First-principles data

| crystal | space group | system | functional | result |
|---|---|---|---|---|
| Ni₂Mo₃O₈ | P6₃mc, hexagonal | - | r2SCAN+U | theoretical least direct gap 2.28 eV |
| BiGaO₂(CO₃) | P2₁/c, monoclinic | - | r2SCAN+rVV10 | density 6.87 g/cm³; energy above competing phases 3 meV/atom; cohesive energy 5.12 eV/atom |
| CoHfS₃ | P3m1, trigonal | - | r2SCAN+rVV10 | volume 20.5 Å³ per atom |
| NiCoSnS₄ | P2₁, monoclinic | - | r2SCAN+rVV10 | formation energy -0.51 eV per atom |
| NH₄CuF₃ (100) surface | Fdd2, orthorhombic | - | r2SCAN+rVV10 | surface energy 0.43 J/m² |
| L12 MnPd₃ | - | - | r²SCAN | bulk modulus 162 GPa |
| Li₂CrO₃ | Fddd, orthorhombic | transition: Néel | HSE06 fit to orders, Monte Carlo | Néel temperature by the fit to orders in HSE06 44 K |
| Mn2AlGe | I4/mmm | (213) surface | r²SCAN | surface energy 1.26 J/m² |